First-principles data

Ca2CoFeO5 (space group #46) by r²SCAN → formation energy per atom -2.28 eV atom⁻¹
Mn4VN5 (space group #129) by HSE → calculated E_gap 0.00 eV